Calculated properties

GaAl3P4 (space group P-43m), O on P's site, an ordered alloy, with the pure elements as reservoirs by DFT-HSE06 (remark: not checked against measurements) -> defect formation energy at mid-gap -1.62 eV, most stable charge state with the Fermi level at midgap 1 e, charge-state +1 formation energy (E_F at the VB maximum) -2.78 eV, charge-state 0 formation energy (E_F at the VB maximum) -1.13 eV, charge-state -1 formation energy (E_F at the VB maximum) 0.66 eV
Y atom inserted into amorphous Ta39Al14N47, geometry-optimized from the largest cavities, site average by DFT-r2SCAN (remark: a learned potential made the glass) -> net Bader charge on Y at the saddle point of the lowest-barrier jump 1.88 e, volume assigned to yttrium by Bader partitioning at the transition state of the lowest-activation-energy hop 13.8 Å³, local magnetic moment of Y at the transition state of the lowest-barrier jump 0 μB, distance from Y to its nearest atom at the easiest hop's saddle 2.22 angstrom